We ran PBEsol on r2SCAN geometries on interstitially incorporated La in amorphous InGaZnO4 (defect charge +3, ensemble average over cells) (remark: not checked against measurements; a learned potential made the glass; a lower path may be missing) and found that its overall barrier to travel 10 Å from the most stable position is 3.35 eV. We ran r2SCAN+rVV10 on O_1 on Ta(110) and found that its nearest-neighbour distance to Ta at the saddle point for the most facile hop is 1.94 Å, its transition-state height above the clean surface's topmost atom, for the lowest-barrier hop is 1.29 Å, its Bader charge at the transition state of the lowest-barrier hop is -1.21 e and its absolute value of the Hirshfeld-projected spin moment on the adatom, easiest-hop TS is 0.00 μB. When L21 ScNi2Ga (single-crystalline, (001) top surface, in-plane current with I ⟂ [110], specularity parameter p = 0 at all surfaces) is calculated with r2SCAN + a Boltzmann size-effect model (remark: not checked against measurements; its bulk resistivity comes from a calculation that missed its lab check), the ρ(295 K) of a square wire, w = h = 5 nm is 41.8 μΩ cm, the ρ(295 K) of a square wire, w = h = 10 nm is 31.2 μΩ cm and the ρ(295 K) of a square wire, w = h = 20 nm is 26.1 μΩ cm. When the reaction O-H* + B2H6 → O-B2H5* + H2 on a-Al2O3 slab with 7.2 surface OH per nm² (simulation cell cross-section 1.11 nm²) is calculated with rev-vdW-DF2//r2SCAN+rVV10 (remark: r2SCAN+rVV10 missed its lab check on barriers; a higher saddle may lie on the way; one patch of a glass that a learned potential made; other bonds change too; the slab has a lower form), the transition-state level, with the zero of energy at the separated reactants is 0.31 eV. We ran r2SCAN+rVV10 on the reaction Sn-O + HF → Sn-F + H-O of one molecule with one Sn-O bond in amorphous SnO2 (at one 2.25 Å bond picked as typical, with the attacked Sn bonded to 6 O, and the leaving O to 3 Sn at angles of 106° and 118° to the bond, in the product) (remark: a learned potential made the glass; other bonds change too; the molecule splits at another bond first) and found that its distance between the attacked Sn and the leaving O is 2.82 Å, its r(Sn_attacked–F_molecule) is 2.30 Å, its distance between the F of the molecule and the transferred H is 1.51 Å and its distance between the leaving O and the transferred H is 1.00 Å. We ran transition-state theory on optB88-vdW//r2SCAN+rVV10 on the reaction FC6H4NH2 → C6H5FN* + H* (by N-H scission) on clean molybdenum (110) surface (lateral cell area 1.12 nm², under 10 Pa of gas) (remark: r2SCAN+rVV10 missed its lab check on sticking probabilities) and found that its base-10 logarithm of the per-site net rate in s⁻¹ at 150 °C, assuming no competing reactions is 4.1, its base-10 logarithm of the per-site net rate in s⁻¹ at 250 °C, assuming no competing reactions is 4.3, its base-10 logarithm of the per-site net rate in s⁻¹ at 350 °C, assuming no competing reactions is 4.3 and its base-10 logarithm of the per-site net rate in s⁻¹ at 450 °C, assuming no competing reactions is 4.3. When N on O's site in amorphous InGaZnO4 (cooled at 3 K/ps) (at an O site originally bonded to In at 2.06 Å, In at 2.09 Å, In at 2.10 Å) is calculated with DFT-r2SCAN (remark: a learned potential made the glass; not checked against measurements, and a related check on crystals missed; the RPA puts such levels lower in energy; one site in one model), the (+/-) charge transition level below the CBM is 0.61 eV. We ran ωB97X-D3(BJ) on the protonolysis reaction AlF3(g) + HI(g) → AlF2I(g) + HF(g) and found that its S(TS) − S(separated reactants) at 298 K and 1 bar on the singlet spin surface is -133.3 J/(mol K) and its zero-point energy correction to the activation enthalpy from separated reactants (singlet pathway) is 0.3 kJ/mol. When the band of the N-C stretch of CH2 bonded to C and N (mixed with the N-C stretch of CH3 bonded to N; skeletal bend at Hf bonded to three N and O; one mode per cell) at the reacting site after the step O-H* + Hf(NEtMe)4 → O-Hf(NEtMe)3* + HNEtMe on Si(100)-(2×1), with one OH and one H on each dimer, and every OH on the same side of the row (1.2 nm² cell) is calculated with r2SCAN+rVV10 (remark: the product may have lower forms), the mean bond distance of the stretching bonds is 1.470 Å, the longitudinal Cartesian force constant between the bonded atoms is 17.1 eV/Å² and the share of the assigned vibration in the band is 19 %. We ran RPBE//rev-vdW-DF2 on the surface reaction CO2_ads → CO_ads + O_ads on Ru(10-15) with 8.9 × 10¹⁴ cm⁻² of preadsorbed O (cell cross-section 1.35 nm^2) (remark: the barrier may be too high, as the path starts above the reactants' lowest state; the layer rearranges into a higher form than its reference, and a lower one may exist; the search may have missed a lower arrangement of the layer; the reactant is unbound in this method, so this means little) and found that its Ea from the adsorbed reactant is 1.37 eV. When the reaction CHCCHCHCHC* → CCHCHCHC* + CH* on Cu(111) is calculated with r2SCAN+rVV10//rev-vdW-DF2 (remark: the same calculation in rev-vdW-DF2 missed its lab check), the Ea from the adsorbed reactant is 1.85 eV. We ran optB88-vdW//r2SCAN+rVV10 on the reaction O-H* + Hf(NMe2)4 → O-Hf(NMe2)3* + HNMe2 (Hf(NMe2)4 = tetrakis(dimethylamido)hafnium) at a full inhibitor layer of methanesulfonic acid (bound by MeSO3H + OH* → CH3SO3* + H2O; 4.2 per nm²), less one molecule per cell, on a-HfO2 slab with 6.7 surface OH per nm² (simulation cell cross-section 1.19 nm²) (remark: not checked against measurements; one patch of a glass that a learned potential made; the reference layer relaxed to a lower form) and found that its reaction energy from the separated reactants to the adsorbed products is -0.82 eV. When the reaction O-[C5H13O2Si]* + Hf(OtBu)4 → O-Hf(OtBu)3* + [C5H13O2Si]OtBu (Hf(OtBu)4 = tetrakis(tert-butoxo)hafnium) at a full inhibitor layer of trimethoxy(propyl)silane (bound by Si(nPr)(OMe)3 + H* → SiC5H13O2* + CH4O; 2.8 per nm²) on a-SiO2 slab with 4.1 surface OH per nm² (lateral cell area 1.45 nm², under 10 Pa of gas) is calculated with transition-state theory on rev-vdW-DF2//r2SCAN+rVV10 (remark: not checked against measurements; from a constrained structure, not a true saddle; one patch of a glass that a learned potential made; the slab has a lower form; with estimated vibrations), the log10(k/s⁻¹) from the adsorbed state at 250 °C is -45.4. When an O atom (neighbours Zn at 1.90 Å (which has 4 O), In at 2.04 Å (6 O), Zn at 2.12 Å (4 O), In at 2.24 Å (6 O)) in a-InGaZnO (In:Ga:Zn = 5:1:6) (quenched structure 4, no defects, broadening of 1 eV, energy axis shifted so the ZnO peak matches experiment) is calculated with r2SCAN with a full core hole (remark: such values missed their lab check; a learned potential made the glass), the E_onset (O K-edge, σ = 0.25 Mb) is 531.77 eV, the intensity-weighted mean energy of the O K-edge absorption (528–548 eV) is 538.51 eV, the energy of the 1st of 2 peaks in the oxygen K-edge X-ray absorption spectrum is 534.0 eV and the O K-edge absorption peak energy (2nd of 2 peaks) is 538.5 eV. When a single O2 molecule in an interstitial position in amorphous 5:1 In-Zn oxide (at a site beside a void where it rests at charge 0 as a triplet O2 molecule, with O bonded to In at 2.64 Å, and O bonded to In at 2.47 Å) is calculated with DFT-HSE06 (remark: a learned potential made the glass; not checked against measurements, and a related check on crystals missed; one site in one model; includes a lasting rearrangement of the glass), the (0/2-) charge transition level below the CBM is 0.23 eV and the (-/2-) charge transition level below the CBM is -0.10 eV. When a neutral Tc atom interacting with a neutral Tl atom in vacuum (lowest electronic state found, relative to the separated-atom limit) is calculated with scalar-relativistic Hartree-Fock (remark: not checked against measurements), the pair interaction energy at an interatomic distance of 0.4 Å is 7917.5 eV, the pair interaction energy at an interatomic distance of 0.45 Å is 5521.2 eV, the pair interaction energy at an interatomic distance of 0.5 Å is 3955.6 eV, the pair interaction energy at an interatomic distance of 0.6 Å is 2185.3 eV, the pair interaction energy at an interatomic distance of 0.7 Å is 1273.6 eV and the pair interaction energy at an interatomic distance of 0.8 Å is 754.8 eV. When the gas-phase dissociative ionization e⁻ + SiMe2(tBu) → SiMe(tBu) + CH3⁺ + 2 e⁻ is calculated with r2SCAN-D4//ωB97X-D3(BJ) (remark: not checked against measurements), the Eth (thermochemical, 0 K) is 12.99 eV. We ran r2SCAN + harmonic transition-state theory on Br migration by the interstitial mechanism in Rh [Fm-3m] (under 1 bar each of HBr and H2, as if the solution stayed dilute and no compound formed) (remark: not checked against measurements; the small cell strains the interstitial, raising its energy; the small cell strains the saddle, raising its energy) and found that its log10 permeability in atoms/(m·s) at 100 °C is -102.8, its log10 permeability in atoms/(m·s) at 400 °C is -49.2 and its log10 permeability in atoms/(m·s) at 800 °C is -24.3. When lone V atom on a substrate-free pristine 1H-MoS2 single layer (adsorption site, 81-atom periodic sheet) is calculated with r2SCAN+rVV10, the HOMO energy relative to the vacuum level on the atom's side is -4.59 eV and the absolute LUMO level on the vacuum scale, atom side is -3.98 eV. When interstitial B in BN [F-43m] (charge +2, spin 1/2, about C3v symmetry) is calculated with DFT-HSE06 (remark: this charge is never the stable one), the sum of B atomic spin populations is 0.74 electrons and the sum of N atomic spin populations is 0.26 electrons. We ran DFT-r2SCAN on Sc on Zr's site in monoclinic ZrO2 [P21/c] (charge -1, atom: Zr with 7 O at 2.01 to 2.30 Å, 3.9 Å from the defect) and found that its QTAIM atomic charge of Zr in the ground state is 2.65 e and its Zr Bader charge variation ΔQ with respect to the perfect lattice is -0.01 e. We ran r2SCAN with HSE06 band edges on Hf incorporated on the Si sublattice (Hf_Si) in ordered Ge0.25Si0.75 [P-4m2] (at the 2g position of the ordered alloy, a site surrounded by 2 Si and 2 Ge atoms at 2.38 Å on average, with chemical potentials set to their elemental values) (remark: not checked against measurements) and found that its defect formation enthalpy with the Fermi energy at midgap is 2.14 eV and its thermodynamically stable charge state at EF = E_VBM + Eg/2 is 0.00 e. When the reaction of adsorbed HF with adsorbed O to give adsorbed OH and adsorbed F on the Si-terminated (112) surface of tetragonal WSi2 is calculated with RPBE//rev-vdW-DF2 (remark: the surface itself rearranges; a lower minimum lies just before the saddle; the saddle is mainly another motion than the bond's breaking; the top lies below the separated reactants or products), the E_act vs. separately adsorbed reactants is -0.16 eV. When Hf replacing Al at the 180° (21-30) DW in wurtzite-phase AlN (IDB*-type boundary kinked every 2½ cells, advancing by displacement of its kinks, defect in the +1 charge state, 82 Å² of wall per defect) is calculated with r2SCAN+rVV10 (remark: not checked against measurements; uncorrected for its images' field, which can attract the wall), the migration barrier for the domain-wall step through the defect, easier direction is 0.751 eV, the barrier to the wall stepping through the defect in the less favorable direction is 0.760 eV, the ΔE_barrier for the DW to pass the defect, overall, easier direction is 1.081 eV and the maximum cumulative energy rise as the domain wall passes the defect, harder direction is 1.087 eV. When the SiH2F adsorbate on a Si/Ti-terminated (131) slab of C54-type TiSi2 (bulk axes a < b < c) is calculated with RPBE//rev-vdW-DF2 (remark: the same calculation in rev-vdW-DF2 missed its lab check), the formation energy taking HF(g), SiH4(g) and H2(g) as reference states is -2.03 eV. When P incorporated on the N sublattice (P_N) in indium nitride (neutral defect, directionally averaged) is calculated with HSE06 (partly with r2SCAN force constants) + T-matrix and Boltzmann transport (remark: the same calculation in r2SCAN missed its lab check), the threshold defect concentration (10% decrease in lattice thermal conductivity κ_lat, 300 K) is 1e+19 per cm³ and the threshold defect concentration (50% decrease in lattice thermal conductivity κ_lat, 300 K) is 1.6e+20 per cm³. We ran RPBE//r2SCAN+rVV10 on the reaction H* + H* → H2(g) (recombinative desorption) at neighbouring atoms of two dimers in one row (Si-H and Ge-H) on otherwise clean Si0.5Ge0.5(001)-(2×1) strained to the Si lattice constant (−2.0%) (periodic surface cell, 2.36 nm²) (remark: not checked against measurements; one random arrangement of the alloy) and found that its overall reaction energy, products separated is 0.82 eV and its E_rxn, adsorbed final state, no desorption is 1.14 eV. We ran rev-vdW-DF2//r2SCAN+rVV10 on the etch step HBr(g) → Br (on 3 Au) + H (on 1 Au) (HBr breaking its H-Br bond) on clean (111) surface of gold (1.16 nm^2 surface supercell) (remark: not checked against measurements) and found that its energy barrier from the adsorbed state is 0.26 eV, its relative energy of the transition state, with the separated reactants as zero is 0.02 eV, its reverse activation energy is 0.31 eV and its highest overall barrier between any state and a later state on the energy profile is 0.26 eV. When the reaction N-HfCl3* + N2H4 → N-HfCl2(NHNH2)* + HCl (co-reactant's ligand exchange; following N-H* + HfCl4 → N-HfCl3* + HCl; the grafted Hf is bonded to one N and three NH2 of the surface) on β-Si3N4(0001) with mixed NH2 (6.0 per nm²) and NH (6.0 per nm²) termination (periodic surface cell, 1.50 nm²) is calculated with transition-state theory on HSE06-D3(BJ)//r2SCAN+rVV10 (remark: r2SCAN+rVV10 missed its lab check on barriers; a higher saddle may lie on the way; the products lie above the transition state), the log10 of the reaction rate per free site in s⁻¹ from the gas at 1 Torr and 100 °C is -5.4, the log10 of the reaction rate per free site in s⁻¹ from the gas at 1 Torr and 200 °C is -4.2, the log10 of the reaction rate per free site in s⁻¹ from the gas at 1 Torr and 300 °C is -3.4, the log10 of the reaction rate per free site in s⁻¹ from the gas at 1 Torr and 400 °C is -2.8, the log10 k_int (k_int in s⁻¹, from an intermediate) at 100 °C is -1.7 and the log10 k_int (k_int in s⁻¹, from an intermediate) at 200 °C is 1.3. We ran LAK on r2SCAN geometries on crystalline Si3Ge (P-4m2) with 7.5×10²⁰ cm⁻³ of Bi impurities at 2.08% Si-site occupancy (ordered alloy, periodic array of neutral dopants, site beside 2 Si and 2 Ge, at the undoped r2SCAN lattice, site symmetry mm2, no spin-orbit coupling) (remark: not checked against measurements; another form is close in energy, and other methods may prefer it) and found that its root-mean-square matrix element for electron scattering by dopants, multiplied by the cell volume, at wavevector transfer 0.57 Å⁻¹ and 0.21 eV from the band edge is 55 eV Å³. We ran PBE0-D3(BJ) on the gas-phase reaction ZnMe(dmae) → ZnMe + dmae (dmae: 2-dimethylaminoethoxo) (remark: not checked against measurements) and found that its bond dissociation energy at 298 K (as an enthalpy) is 379.1 kJ/mol and its entropy of reaction at 298 K and 1 bar is 176 J/(mol K). We ran ωB97X-D3(BJ) on an intermediate of the gas-phase ligand exchange NbCl5 + AlI3 → NbCl4I + AlClI2 (singlet, with both the old and the new bonds) and found that its niobium–chlorine distance for the bond that the reaction cleaves is 2.60 Å, its Mayer bond order of the Nb–Cl bond broken in the reaction is 0.56, its aluminum–iodine distance for the bond that the reaction cleaves is 2.58 Å, its Mayer bond order of the Al–I bond broken in the reaction is 0.70, its separation of the niobium and iodine atoms between which the reaction forms a bond is 2.88 Å and its bond order (Mayer) of the Nb–I bond formed on going from reactants to products is 0.71.